Computed values

Crystal  Symmetry  Method  Result
trigonal Cs2HfF6  P-3m1, No. 164  r2SCAN  mass per unit volume 5.27 g/cm^3; energy above the lowest-energy combination of other phases -43 meV/atom; atomization energy per atom 5.17 eV per atom
LiYZn2Si2  P-3m1  r2SCAN  theoretical bandgap energy 0.00 eV
monoclinic WSiI2Cl5  P21/m, No. 11  r²SCAN+U+rVV10  mass per unit volume 3.68 g/cm^3
monoclinic SrB2O3F2  P21/c, No. 14  G0W0@r²SCAN  offset of the lowest direct bandgap above the fundamental bandgap in one-shot GW before excitonic corrections 0.52 eV
cubic Ca6Ni23  Fm-3m, No. 225  r2SCAN  mass per unit volume 6.57 g/cm^3; energy above the lowest-energy combination of other phases 60 meV/atom; atomization energy per atom 4.16 eV per atom; Fermi-level density of states 1.30 per eV per atom
monoclinic P2BrCl7  P21, No. 4  r²SCAN+D4  V/N 29.3 Å3/atom
tetragonal CsLiZnO2  I-4m2, No. 119  HSE06  theoretical direct gap E_g^dir 4.17 eV; mass per unit volume 5.14 g/cm^3
tetragonal La2YbO4I  P4/mmm, No. 123  r2SCAN  theoretical bandgap energy 1.03 eV